r2SCAN+U shifted to the HSE06 gap gives AcCoNbO6 [C2] a n(0) of 2.26, a high-frequency dielectric constant of 5.13, an index of refraction at 589 nm of 2.40, a zero-frequency electronic birefringence Δn(0) of 0.147, a birefringence (λ = 589 nm) of 0.196 and an Abbe number of 11.

r2SCAN shifted to the HSE06 gap predicts that ZrTiO4 [I41md] has a n(0) of 2.25, a high-frequency dielectric constant of 5.04, an index of refraction at 589 nm of 2.33, a zero-frequency electronic birefringence Δn(0) of 0.143, a birefringence (λ = 589 nm) of 0.151 and an Abbe number of 21. Measurements on ZrTiO4 (Pbcn) find a refractive index of 2.2 (film, at 500 nm).

r2SCAN+rVV10 shifted to the HSE06 gap gives SmPrBr₅ [P2₁/m] a n(0) of 2.35, a high-frequency dielectric constant of 5.50, an index of refraction at 589 nm of 2.21, a zero-frequency electronic birefringence Δn(0) of 0.333, a birefringence (λ = 589 nm) of 0.662 and an energy at which direct absorption first reaches 1 per micrometre of 1.11 eV.

r2SCAN shifted to the HSE06 gap + spin-orbit coupling gives Bi₃NF₆ [Pbcm] a n(0) of 2.03, a high-frequency dielectric constant of 4.13, an index of refraction at 589 nm of 2.10, a zero-frequency electronic birefringence Δn(0) of 0.104, a birefringence (λ = 589 nm) of 0.129 and an Abbe number of 21.

r2SCAN+U shifted to the HSE06 gap predicts that Co3Sb4O6F6 [R3] has a n(0) of 1.90, a high-frequency dielectric constant of 3.60, an index of refraction at 589 nm of 1.95, a zero-frequency electronic birefringence Δn(0) of 0.002, a birefringence (λ = 589 nm) of 0.002 and an Abbe number of 27.

r2SCAN+rVV10 shifted to the HSE06 gap gives Ga₂Na₂Te₃ [C2/m] a n(0) of 2.71, a high-frequency dielectric constant of 7.36, an index of refraction at 589 nm of 3.14, a zero-frequency electronic birefringence Δn(0) of 0.165, a birefringence (λ = 589 nm) of 0.031 and an energy at which direct absorption first reaches 1 per micrometre of 2.11 eV.

r2SCAN+rVV10 shifted to the HSE06 gap predicts that SrLaAgSeS2 [Cmcm] has a n(0) of 2.43, a high-frequency dielectric constant of 5.93, an index of refraction at 589 nm of 2.59, a zero-frequency electronic birefringence Δn(0) of 0.054, a birefringence (λ = 589 nm) of 0.060 and an energy at which direct absorption first reaches 1 per micrometre of 3.08 eV.

r2SCAN+rVV10 shifted to the HSE06 gap predicts that InSb3S6 [P21/m] has a n(0) of 2.86, a high-frequency dielectric constant of 8.20, an index of refraction at 589 nm of 3.32, a zero-frequency electronic birefringence Δn(0) of 0.306, a birefringence (λ = 589 nm) of 0.600 and an energy at which direct absorption first reaches 1 per micrometre of 2.03 eV.

r2SCAN shifted to the HSE06 gap gives Lu₂Ba₃O₅F₂ [I4/mmm] a n(0) of 1.83, a high-frequency dielectric constant of 3.36, an index of refraction at 589 nm of 1.86, a zero-frequency electronic birefringence Δn(0) of 0.010, a birefringence (λ = 589 nm) of 0.011 and an Abbe number of 45.

r2SCAN shifted to the HSE06 gap predicts that Ti₃ScBi₃O₁₂ [Pc] has a n(0) of 2.32, a high-frequency dielectric constant of 5.39, an index of refraction at 589 nm of 2.40, a zero-frequency electronic birefringence Δn(0) of 0.056, a birefringence (λ = 589 nm) of 0.064 and an Abbe number of 23.

r2SCAN shifted to the HSE06 gap predicts that VPuO₅ [C2/c] has a n(0) of 2.24, a high-frequency dielectric constant of 5.03, an index of refraction at 589 nm of 2.43, a zero-frequency electronic birefringence Δn(0) of 0.319, a birefringence (λ = 589 nm) of 0.482 and an energy at which direct absorption first reaches 1 per micrometre of 2.58 eV.

r2SCAN shifted to the HSE06 gap gives SrPtS₂O₈ [C2/m] a n(0) of 1.69, a high-frequency dielectric constant of 2.87, an index of refraction at 589 nm of 1.71, a zero-frequency electronic birefringence Δn(0) of 0.103, a birefringence (λ = 589 nm) of 0.112 and an Abbe number of 52.

r2SCAN shifted to the HSE06 gap predicts that Hg₂CeF₈ [I-42m] has a n(0) of 1.73, a high-frequency dielectric constant of 3.00, an index of refraction at 589 nm of 1.78, a zero-frequency electronic birefringence Δn(0) of 0.002, a birefringence (λ = 589 nm) of 0.002 and an Abbe number of 19.

r2SCAN shifted to the HSE06 gap gives Y2S6O21 [P-1] a n(0) of 1.63, a high-frequency dielectric constant of 2.67, an index of refraction at 589 nm of 1.65, a zero-frequency electronic birefringence Δn(0) of 0.016, a birefringence (λ = 589 nm) of 0.017 and an Abbe number of 73.

r2SCAN+rVV10 shifted to the HSE06 gap predicts that C14H6CaCuN2O8 [P21/c] has a n(0) of 1.78, a high-frequency dielectric constant of 3.18, an index of refraction at 589 nm of 1.83, a zero-frequency electronic birefringence Δn(0) of 0.427, a birefringence (λ = 589 nm) of 0.466 and an Abbe number of 25.

r2SCAN+rVV10 shifted to the HSE06 gap gives Ba5P2OSe [Cmc21] a n(0) of 2.60, a high-frequency dielectric constant of 6.76, an index of refraction at 589 nm of 2.97, a zero-frequency electronic birefringence Δn(0) of 0.065, a birefringence (λ = 589 nm) of 0.180 and an energy at which direct absorption first reaches 1 per micrometre of 1.30 eV.

r2SCAN+rVV10 shifted to the HSE06 gap gives K₂Rb₃CsSb₂ [P3m1] a n(0) of 2.53, a high-frequency dielectric constant of 6.40, an index of refraction at 589 nm of 3.09, a zero-frequency electronic birefringence Δn(0) of 0.117, a birefringence (λ = 589 nm) of 0.094 and an energy at which direct absorption first reaches 1 per micrometre of 1.07 eV.

r2SCAN shifted to the HSE06 gap predicts that SrCaNp2O8 [P2/c] has a n(0) of 2.22, a high-frequency dielectric constant of 4.91, an index of refraction at 589 nm of 2.32, a zero-frequency electronic birefringence Δn(0) of 0.171, a birefringence (λ = 589 nm) of 0.204 and an Abbe number of 14.

r2SCAN shifted to the HSE06 gap predicts that AlYF₆ [Fm-3m] has a n(0) of 1.36, a high-frequency dielectric constant of 1.85, an index of refraction at 589 nm of 1.37, an Abbe number of 110, an energy at which direct absorption first reaches 1 per micrometre of 10.26 eV and a theoretical optical absorption onset relative to Eg of 0.69 eV.

r2SCAN+U shifted to the HSE06 gap predicts that CaWSbO6 [C2/c] has a n(0) of 2.09, a high-frequency dielectric constant of 4.38, an index of refraction at 589 nm of 2.37, a zero-frequency electronic birefringence Δn(0) of 0.255, a birefringence (λ = 589 nm) of 0.841 and an energy at which direct absorption first reaches 1 per micrometre of 1.65 eV.

r2SCAN+rVV10 shifted to the HSE06 gap gives BeYCsSe₃ [Cmcm] a n(0) of 2.24, a high-frequency dielectric constant of 5.00, an index of refraction at 589 nm of 2.35, a zero-frequency electronic birefringence Δn(0) of 0.101, a birefringence (λ = 589 nm) of 0.139 and an Abbe number of 14.

r2SCAN shifted to the HSE06 gap gives Na2BeH4 [Pnma] a n(0) of 1.66, a high-frequency dielectric constant of 2.77, an index of refraction at 589 nm of 1.70, a zero-frequency electronic birefringence Δn(0) of 0.012, a birefringence (λ = 589 nm) of 0.013 and an Abbe number of 29.

r2SCAN shifted to the HSE06 gap predicts that ScCu₂LuO₂Se₂ [P4mm] has a n(0) of 2.73, a high-frequency dielectric constant of 7.47, an index of refraction at 589 nm of 3.01, a zero-frequency electronic birefringence Δn(0) of 0.065, a birefringence (λ = 589 nm) of 0.155 and an energy at which direct absorption first reaches 1 per micrometre of 2.35 eV.

r2SCAN shifted to the HSE06 gap gives AcHoO₃ [Pnma] a n(0) of 1.99, a high-frequency dielectric constant of 3.95, an index of refraction at 589 nm of 2.02, a zero-frequency electronic birefringence Δn(0) of 0.030, a birefringence (λ = 589 nm) of 0.033 and an Abbe number of 44.